First-principles data

formula & symmetry & theory & result \\
\hline
Ni3VSeS3 & R3m & r²SCAN & unsigned quadrupole coupling constant (QCC) of V 0.761 MHz; highest-frequency V NQR line 0.163 MHz; principal component of the electric field gradient at the selenium site -10.6 ×10²¹ V/m²; asymmetry parameter of the electric field gradient at Se 0.00; principal component of the electric field gradient at the sulfur site -5.39 ×10²¹ V/m²; asymmetry parameter of the electric field gradient at S 0.01 \\
CaScF5 & C2/c & r²SCAN & unsigned quadrupole coupling constant (QCC) of Sc 23.3 MHz; highest-frequency Sc NQR line 4.73 MHz \\
SrMg2F6 & P-31m & r²SCAN & unsigned quadrupole coupling constant (QCC) of Mg 1.56 MHz; highest-frequency Mg NQR line 0.469 MHz; principal component of the electric field gradient at the fluorine site -2.64 ×10²¹ V/m²; asymmetry parameter of the electric field gradient at F 0.26 \\
RbUV2O8 & P-3m1 & r²SCAN+U & unsigned quadrupole coupling constant (QCC) of V 3.39 MHz; highest-frequency V NQR line 0.727 MHz \\
Ba2Pt6GaAl & R-3m & r²SCAN & unsigned quadrupole coupling constant (QCC) of Ga 59.4 MHz; highest-frequency Ga NQR line 29.7 MHz; principal component of the electric field gradient at the aluminum site -4.61 ×10²¹ V/m²; asymmetry parameter of the electric field gradient at Al 0.00; unsigned quadrupole coupling constant (QCC) of Al 16.3 MHz; highest-frequency Al NQR line 4.90 MHz \\
K2CaCdAs2 & P-4m2 & r²SCAN+rVV10 & unsigned quadrupole coupling constant (QCC) of Ca 0.513 MHz; highest-frequency Ca NQR line 0.110 MHz; principal component of the electric field gradient at the cadmium site 3.94 ×10²¹ V/m²; asymmetry parameter of the electric field gradient at Cd 0.00; principal component of the electric field gradient at the arsenic site -17.4 ×10²¹ V/m²; asymmetry parameter of the electric field gradient at As 0.74 \\
CrV2Se6 & C2/m & r²SCAN+rVV10 & unsigned quadrupole coupling constant (QCC) of V 4.64 MHz; highest-frequency V NQR line 0.944 MHz \\
ScHfGa6 & P4/mmm & r²SCAN & unsigned quadrupole coupling constant (QCC) of Hf 273 MHz; highest-frequency Hf NQR line 58.5 MHz \\
Sr2Mg3Ga2 & C2/m & r²SCAN & unsigned quadrupole coupling constant (QCC) of Ga 16.7 MHz; highest-frequency Ga NQR line 8.38 MHz \\
LaMgPd4Ga2 & R-3m & r²SCAN & unsigned quadrupole coupling constant (QCC) of Mg 1.34 MHz; highest-frequency Mg NQR line 0.403 MHz; principal component of the electric field gradient at the gallium site 4.90 ×10²¹ V/m²; asymmetry parameter of the electric field gradient at Ga 0.00; unsigned quadrupole coupling constant (QCC) of Ga 20.3 MHz; highest-frequency Ga NQR line 10.1 MHz \\
MnCoSb & P4/nmm & r²SCAN & unsigned quadrupole coupling constant (QCC) of Co 27.1 MHz; highest-frequency Co NQR line 5.80 MHz; principal component of the electric field gradient at the antimony site -7.75 ×10²¹ V/m²; asymmetry parameter of the electric field gradient at Sb 0.00; unsigned quadrupole coupling constant (QCC) of Sb 102 MHz; highest-frequency Sb NQR line 30.5 MHz \\
Co2MoAl & P4/mmm & r²SCAN & unsigned quadrupole coupling constant (QCC) of Mo 1.48 MHz; highest-frequency Mo NQR line 0.445 MHz; principal component of the electric field gradient at the aluminum site -0.12 ×10²¹ V/m²; asymmetry parameter of the electric field gradient at Al 0.00; unsigned quadrupole coupling constant (QCC) of Al 0.424 MHz; highest-frequency Al NQR line 0.127 MHz \\